Computed values

ordered GaTe₀.₂₅Se₀.₇₅ [Cm] was studied in PBE+D3(BJ), where its electron band mass equals 0.11 m0.
Within PBE, ordered Sn₀.₅Si₀.₂₅Ge₀.₂₅O₂ [P1] is found to have an electron band mass of 0.57 m0.
Within RPBE, Zn₃MgHg₂Se₆ [P1] is found to have an electron band mass of 0.07 m0.
Within PBE+D3(BJ), a sheet of 24H-CdI2 [P3m1] (4 layers) is found to have an electron band mass of 0.61 m0.
Mg3BeO4 [Cm] was studied in PBE, where its electron band mass equals 0.37 m0.
Ba₂AgLiF₆ [Fm3̄m] was studied in r²SCAN, where its electron band mass equals 0.52 m0.
Ag₈S₃O [F4̄3m] was studied in PBE+D3(BJ), where its electron band mass equals 0.39 m0.
ordered Cs₀.₅Rb₀.₅LuSe₂ [C2/m] was studied in PBE (remark: doubtful), where its electron band mass equals 0.48 m0.
anti-Ruddlesden–Popper Bi₂Ca₄O was studied in revTPSS, where its electron band mass equals 0.20 m0.
ordered RbO₃I₀.₅Br₀.₅ [R3m] was studied in r2SCAN+D4, where its electron band mass equals 0.62 m0.
A two-dimensional crystal of ordered MoS₀.₅Se₁.₅ [Cm] (2 layers thick) was studied in PBE+D3(BJ) (remark: doubtful), where its electron band mass equals 0.71 m0.
Within PBE, ScGaO₃ [R32] is found to have an electron band mass of 0.45 m0.
Within PBE, ordered CsMg₀.₅Cd₀.₅Br₃ [P3̄m1] is found to have an electron band mass of 0.45 m0.
A two-dimensional crystal of As₂S₃ (arsenic trisulfide) [P1̄] (layer number N = 1) was studied in LDA (remark: doubtful), where its electron band mass equals 1.47 m0.
ordered Cd₀.₂₅Mg₀.₅Zn₀.₂₅S₀.₇₅Se₀.₂₅ [Cm] was studied in PBEsol, where its electron band mass equals 0.19 m0.
Within PW91+SOC, Al4AsP3 [P-43m] is found to have an electron band mass of 0.30 m0.
Within rVV10, Ge₃ZnO₄ [Pmm2] is found to have an electron band mass of 0.80 m0.
Hf₃Si₃N₈ [Imm2] was studied in PBEsol, where its electron band mass equals 0.48 m0.
Within PBEsol, ordered MgSn₀.₅Si₀.₅N₂ [P2₁] is found to have an electron band mass of 0.28 m0.
Within rSCAN, ordered GaTe₀.₂₅Se₀.₂₅S₀.₅ [Pm] is found to have an electron band mass of 0.34 m0.
Within LDA, a two-dimensional crystal of alpha-platinum dioxide [P3̄m1] (2 layers thick) is found to have an electron band mass of 1.08 m0.
PdPtSe₂S₂ [P2₁/c] was studied in PBEsol (remark: doubtful: the gap is so narrow that the bands may be inverted), where its electron band mass equals 0.62 m0.
Within PBEsol, B₈As₃PSb₄ [I4̄m2] is found to have an electron band mass of 0.31 m0.
Cd₆Te₃SSe₂ [Cm] was studied in PBE, where its electron band mass equals 0.06 m0.
ordered MgSn₀.₂₅Ge₀.₂₅Si₀.₅N₂ [P1] was studied in LDA, where its electron band mass equals 0.31 m0.
Within r2SCAN+rVV10, Sn₅MgO₆ [Cm] is found to have an electron band mass of 0.32 m0.
Sr2HfZrO6 [R3m] was studied in PBE, where its electron band mass equals 0.64 m0.
AlGa₃In₂As₅P [Cm] was studied in rSCAN, where its electron band mass equals 0.08 m0.
Al₃Mg₆BS₁₂ [Pm] was studied in PBE, where its electron band mass equals 2.34 m0.
Within r2SCAN+D3(BJ), ZnGa2S4 [R-3m] is found to have an electron band mass of 0.22 m0.
SiGeCO₆ [P2] was studied in revPBE+D3(BJ), where its electron band mass equals 0.69 m0.
Within LDA, Ge2AsP [Cm] (remark: doubtful: the gap is so narrow that the bands may be inverted) is found to have an electron band mass of 0.13 m0.